Simulation summary

Q: What does DD-r2SCAN give for the complex formed by a carbon-for-arsenic substitution and a carbon-for-arsenic substitution in CuAu-type In₀.₅Ga₀.₅As (ordered phase of the alloy, minimum-energy defect configuration at each q) (remark: not checked against measurements)?
A: The Ω_rel for q = +2 with EF at the valence-band maximum is -6.3 Å^3, the charge-state +2 relaxation volume, Fermi level pinned to the conduction band edge is 25.6 Å^3, the strain derivative of the defect formation energy, dE_f/dε, for biaxial tension in the (001) plane, q = +2, EF at the VBM is -48 meV/%, the minimum strain derivative of the defect formation energy over orientations, uniaxial tension along [100] of the tetragonal cell, charge state +2, Fermi level at the VBM is -47 meV/% and the formation energy change per unit tensile strain under uniaxial stress along [100] (tetragonal axes), highest value over orientations, q = +2, EF at the valence band maximum is 0 meV/%.

Q: What does DFT-HSE06 give for bromine in an interstitial position in A-type La₂O₃ (in the lowest-energy configuration along its migration path) (remark: not checked against measurements)?
A: The Ω_rel for q = +1 with EF at the valence-band maximum is 37.0 Å^3 and the charge-state +1 relaxation volume, Fermi level pinned to the conduction band edge is 37.9 Å^3.